compound; case; functional; remark; isotropic component of the aluminum-27 hyperfine interaction [MHz]; ²⁷Al dipolar hyperfine coupling b (A_∥ = a_iso + 2b) [MHz]
AlN; Y on the Al site neighboring Zr on the Al site (Y_Al–Zr_Al), charge -1, spin 1, about Cs symmetry, nucleus: Al with 4 N at 1.88 to 1.90 Å, 5.41 Å from the atom with the most spin, mean of 2 alike; PBEsol on HSE06 geometries; "sensitive to the k-mesh; the isotropic part lacks core polarization"; 3.94; 0.27